TiIrZnAl in F-43m, temperature: 300 K; DFT-r2SCAN; median phonon mean free path for heat conduction: 20 nm; κ-weighted median phonon speed: 2.5 km/s; median τ of heat-carrying phonons: 7.6 ps
Cu3P2S8 in P-3m1; r2SCAN+rVV10 (remark: may be too low, without LO-TO splitting); ω_max: 639 cm^-1
CsGeB3O7 in Pna21; DFT-r2SCAN; Kurtz–Perry effective second-harmonic generation coefficient d_KP: 0.69 pm/V; max. d_SHG (all polarizations parallel): 1.28 pm/V; Miller's ratio: 0.198 pm/V
Ga3AsSe3 in Cm; r2SCAN+rVV10; average on-site force constant of Ga: 157 N/m; average on-site force constant of As: 191 N/m; average on-site force constant of Se: 129 N/m
CoSiO3 in Pbca; r2SCAN+U (remark: without LO-TO splitting); highest phonon wavenumber at q = 0 (without LO–TO splitting): 1110 cm^-1
silver(I) nitrate (AgNO3) in R3c; DFT-r2SCAN; frequency of the strongest Raman-active phonon: 1055 cm^-1; percent area of the most intense Raman band: 44; differential Raman cross section per unit volume of the strongest line: 1100 ×10⁻⁹ per cm per sr; Raman efficiency (total): 2400 ×10⁻⁹ per cm per sr; average electronic dielectric constant: 3.42
spinel Y2MgS4, conduction electrons; HSE06 + spin-orbit coupling; Seebeck coefficient at 600 K and a carrier concentration of 1e+18 cm⁻³: -477 uV/K; Seebeck coefficient at 600 K and a carrier concentration of 1e+19 cm⁻³: -282 uV/K; Seebeck coefficient at 600 K and a carrier concentration of 1e+20 cm⁻³: -115 uV/K
barium nonahydridorhenate (BaReH9) in P63/mmc; DFT-r2SCAN; highest infrared-active longitudinal optical mode frequency: 2095 cm^-1